| crystal | space group | theory | remark | ω<sub>max</sub>(Γ) [cm^-1] |
|---|---|---|---|---|
| InBP<sub>2</sub> | P3m1 | PBEsol | without LO-TO splitting | 699 |